First-principles data

Zn substituting for Al at the coincidence interface of Al-terminated θ-CuAl2(001) with two sheets of graphene, solute on the most open Al site, interfacial coverage 1 atom / 1.08 nm², surface cells matched 3:20, rotation 15°, graphene strained 3.5% and -0.4% / r2SCAN+rVV10 (remark: not checked against measurements; an idealized interface, with no sites tried inside the graphene) / segregation energy E_seg (zero: solute substituting in bulk CuAl₂, negative: bound): -0.19 eV
nickel substituting for aluminum at the coincidence interface between Al-terminated θ-CuAl₂(001) and O-terminated α-quartz SiO₂(0001), Γ = 1/1.08 atoms/nm², 3:5 interface supercell, twisted by 15°, SiO₂ lattice strained 3.5% and -0.4% / GGA-PBEsol (remark: not checked against measurements; an idealized interface, with no sites tried inside the SiO2; the partner has distorted; may depend strongly on the coverage; the solute relaxes over 1 Å off that site) / E_seg at the most stable segregation site, relative to a substitutional site in bulk CuAl₂ (negative if bound): -0.91 eV
Co-for-Cu substitution at the coincidence-site-lattice interface of θ-CuAl₂(001) (Al-terminated) and TaN(0001) (WC-type, Ta-terminated), Γ = 1/1.08 atoms/nm², 3:15 interface supercell, twisted by 15°, TaN lattice strained 0.1% and -3.7% / GGA-PBEsol (remark: not checked against measurements; an idealized interface, with no sites tried inside the TaN) / E_seg at the most stable segregation site, relative to a substitutional site in bulk CuAl₂ (negative if bound): -0.34 eV
Mo on the Al site at the (112)[11̄0] symmetric tilt grain boundary in θ-CuAl₂, 1 solute atom per 0.83 nm² / RPBE (remark: not checked against measurements) / E_seg at the most stable segregation site, relative to a substitutional site in bulk CuAl₂ (negative if bound): -0.70 eV